- Ca2ScPt3Si4 in P-4m2: r2SCAN nearest neighbours (Pt–Si) 2.43 Å, nearest neighbours (Sc–Si) 2.64 Å, nearest neighbours (Ca–Si) 3.14 Å